First-principles data

With r2SCAN on HSE06 geometries, we obtain for a pair made of a substitutional scandium impurity at the hafnium site and a substitutional scandium impurity at the hafnium site in monoclinic HfO2 (P2_1/c) (charge -1, spin 1/2, about C1 symmetry, nucleus: O with 2 Sc at 2.14 to 2.17 Å and 1 Hf at 2.21 Å, with the most spin) (remark: this charge is never the stable one) a ¹⁷O nuclear quadrupole coupling e²Qq/h of -13.3 MHz and an integrated spin magnetization in the atom's Voronoi volume of 0.759 electrons.
With r2SCAN on HSE06 geometries, we obtain for N on O's site next to Y on Zr's site in monoclinic ZrO2 (P21/c) (charge +1, spin 1/2, on the O site with 3 Zr at a mean 2.09 Å, about C1 symmetry, nucleus: O with 3 Zr at 2.08 to 2.17 Å, 2.63 Å from the atom with the most spin) a ¹⁷O nuclear quadrupole coupling e²Qq/h of 0.49 MHz and an integrated spin magnetization in the atom's Voronoi volume of 0.033 electrons.
Calculations on a pair made of a substitutional lanthanum impurity at the zirconium site and a substitutional lanthanum impurity at the hafnium site in HfZrO4 (Pc) (polar orthorhombic phase, Hf and Zr in alternate (001) planes, charge -1, spin 1/2, about C1 symmetry, nucleus: O with 2 Hf at 2.07 to 2.11 Å and 1 Zr at 2.16 Å, 2.68 Å from the atom with the most spin) with r2SCAN on HSE06 geometries (remark: this charge is never the stable one; the defect's images may have set the spin's place) yield a ¹⁷O nuclear quadrupole coupling e²Qq/h of 0.87 MHz and an integrated spin magnetization in the atom's Voronoi volume of 0.050 electrons.
Calculations on N on O's site next to interstitial H in θ-Al2O3 (C2/m) (charge +1, spin 1/2, on the O site with 3 Al at a mean 1.79 Å, about C1 symmetry, nucleus: O with 3 Al at 1.75 to 1.89 Å, 2.6 Å from the atom with the most spin) with r2SCAN on HSE06 geometries (remark: this charge is never the stable one) yield a ¹⁷O nuclear quadrupole coupling e²Qq/h of 2.93 MHz and an integrated spin magnetization in the atom's Voronoi volume of 0.062 electrons.